DFT results

MACE-MPA-0 (machine-learned potential) predicts that PtCuTi (F-43m) has a cell volume per atom of 16 Å³ per atom.
DFT-PBE gives In3AlSb4 (Pm) (-2% uniaxial strain along [100]) a cell volume per atom of 35 Å³ per atom.